* Ba₃Br₅F (space group Amm2): r²SCAN+rVV10 E_form -2.8 eV per atom
* potassium gold selenide KAuSe (space group Cmcm): hybrid DFT (HSE06) net magnetization 0.0 Bohr magnetons per atom